Calculations on Au_Mg in Al1 In1 Mg1 O4 (R3m, rhombohedral) (site fraction 1/4) with DFT (PBEsol) yield a lattice constant a of 3.314 Å, a lattice constant c of 25.40 Å, a mean distance from the doped site to its 4 nearest neighbours of 2.189 Å and a change in volume per atom of 2.700 %.

Calculations on In_Sn in Sn1 Ti2 (P6_3/mmc, hexagonal) (25% In-doped) with DFT (PBEsol) yield a lattice constant a of 4.691 Å, a lattice constant c of 5.574 Å, a mean distance from the doped site to its 11 nearest neighbours of 2.917 Å and a change in volume per atom of 0.153 %.